Computed values

- ReO3-type WO3, under uniaxial strain of +1.6% in the [001] direction: GW (G0W0@PBE) computed smallest direct gap 2.120 eV; vs experiment: unstrained WO3 (P21/c): smallest direct gap 3.5 eV (direct optical gap, photoelectrochemical)
- Al3PAsSb (P3m1): PBEsol lowest zone-center optical phonon frequency (negative if imaginary) 52.70 cm^-1
- CaSrSn2Se6 (Imm2): PET-MAD-S 1.6 (machine-learned potential) lowest zone-center optical phonon frequency (negative if imaginary) -65.46 cm^-1
- ZnGeSi2N4 (I-4): PBEsol ρ 4.643 g/cm^3, nearest-neighbor distance averaged over all atoms 1.857 Å, cell length a 4.690 Å, c lattice constant 8.137 Å, mean distance d_avg of the 4 nearest atoms from the Zn site 2.119 Å
- BaSr2Zr3O9 (P-3m1): PBE hole effective mass mh* harmonically averaged over directions 1.272 mₑ
- Ba3Hf3Al2 (P-4m2), 3 GPa: PBEsol volumetric change -6.832 %
- VNCl (Cmmm): PBE formation energy from the elements -0.59 eV atom⁻¹
- Ge2VSbTe5 (P3m1): HSEsol largest local magnetic moment (spin contribution) 2.103 μ_B